DFT results

Calculations on an O atom (neighbours Zn at 1.90 Å (which has 4 O), Ga at 1.97 Å (5 O), In at 2.05 Å (6 O)) in amorphous In-Ga-Zn oxide (In:Ga:Zn = 2:1:1) (defect-free, quenched sample 3, 1 eV broadening, energy scale calibrated to ZnO's measured peak) with r2SCAN with a full core hole (remark: not checked against measurements; a learned potential made the glass) yield an O K-edge absorption cross section at the 1st of 4 peaks of 0.92 Mb, an O K-edge XANES peak height (absolute cross section, 2nd of 4 peaks) of 0.65 Mb, a photoabsorption cross-section σ at the 3rd of 4 O K-edge peaks of 0.61 Mb and a maximum cross-section of the 4th of 4 peaks in the O K-edge absorption spectrum of 0.60 Mb.
Calculations on C on the Y site (CY) in YAG (Y3Al5O12) (Ia-3d) with DD-RSH-CAM (remark: the host's gap may be too wide; this method missed its lab check) yield an E(1+/0) - E_VBM of 4.96 eV, an E_CBM - E(1+/0) of 3.13 eV, an E(0/1−) - E_VBM of 5.46 eV, an E_CBM - E(0/1−) of 2.63 eV, an E(1−/2−) - E_VBM of 6.32 eV and an E_CBM - E(1−/2−) of 1.77 eV.
With r²SCAN, we obtain for an O atom (bonded to 1 In and 2 Ga; 2.58 Å from the defect) at interstitial H (charge -1; as H on metal; nearest metals In at 1.9 Å, Ga at 2.0 Å, Ga at 2.1 Å, Ga at 2.8 Å and Zn at 3.4 Å) in In-Ga-Zn oxide (amorphous, 4:2:3 metal atomic ratio) (remark: such values missed their lab check; a learned potential made the glass; usually not the lowest form at this charge) an oxygen-17 quadrupolar coupling C_Q of 4.77 MHz and an EFG asymmetry parameter η of 0.46.
With PBE0-D3(BJ)//ωB97X-D3(BJ), we obtain for the gas-phase oxygen transfer Ru(chd)(CO)2 + N2O → RuO(chd)(CO)2 + N2 (chd: 1,3-cyclohexadiene) (remark: the same calculation in ωB97M-V missed its lab check on activation energies; a lower saddle may exist) an activation enthalpy at 298 K relative to the separated reactants on the singlet surface of 128.9 kJ mol⁻¹.